Calculations on the (100) surface of KLaTi2O6 [I-42m] (11.1 Å film) with PBE yield a mean distance to the nearest neighbour of 2.008 Å, a distance between the film's outermost nuclei of 10.40 Å and a shortest distance between two atoms of 1.786 Å. With PBEsol, we obtain for Cd2Au3 (001) [#12] (film 4.7 angstroms in thickness) a mean distance to the nearest neighbour of 2.736 Å, a distance between the film's outermost nuclei of 2.925 Å and a shortest distance between two atoms of 2.723 Å.